r2SCAN meta-GGA run on Cs3LuBr6 [Fm-3m], at 1.5 GPa finished: electron effective mass m* = 0.38 m₀
GLLB-SC run on calcium magnesium hydride (CaMg3H8) [#71], pressure: 4.5 GPa finished: electron effective mass m* = 0.63 m₀
r2SCAN meta-GGA run on alpha-quartz SiO2 [P3121], +1.5% biaxial strain in the (0001) plane finished: electron effective mass m* = 0.50 m₀ [measured: SiO2 (amorphous): electron mass 0.5 m_e (film, tunnelling effective mass, thermally grown thin oxide, Fowler-Nordheim tunnelling)]
DFT (PBEsol) run on scandium yttrium aluminum nitride (ScYAl2N4) [#6] finished: electron effective mass m* = 0.28 m₀
DFT (PBEsol) run on hexagonal diamond elemental silicon (remark: doubtful: the gap is so narrow that the bands may be inverted) finished: electron effective mass m* = 0.27 m₀ [measured: Si (phase not stated): electron mass 0.19 m_e (lowest value of the anisotropic mass)]
DFT-LDA run on SnGeTe2, freestanding sheet finished: electron effective mass m* = 0.11 m₀
optB86b-vdW run on Sc3BN4 [#6], pressure: 6 GPa finished: electron effective mass m* = 0.87 m₀
DFT-LDA run on Ga3Al3NP5 [#25] (remark: doubtful) finished: electron effective mass m* = 0.25 m₀
PBE+D3 run on gallium aluminum phosphide (GaAlP2) [#156], under uniaxial strain of -0.75% in the [11-20] direction finished: electron effective mass m* = 0.36 m₀
GFN1-xTB (tight binding) run on B4SbP3 [#215], +1% (110) biaxial strain finished: electron effective mass m* = 0.54 m₀
mBJ run on Ga2AlP2As [P3m1] finished: electron effective mass m* = 0.19 m₀
GLLB-SC run on 14H-SiC [P3m1], -2.4% biaxial strain in the (0001) plane finished: electron effective mass m* = 0.53 m₀ [measured: unstrained SiC (α, P63mc): electron mass 0.62 m_e (weighted average over directions)]